Q: What does rev-vdW-DF2 give for orthorhombic Ga2YN3 (Immm)?
A: The E_form is -0.68 eV/atom.

Task: estimate the PBEsol result for Nb4AsP3 (Cc) (Cc order with 50% unlike pairs) (remark: doubtful: it includes the strain energy of another functional's geometry).
Answer: E_form -0.98 eV/atom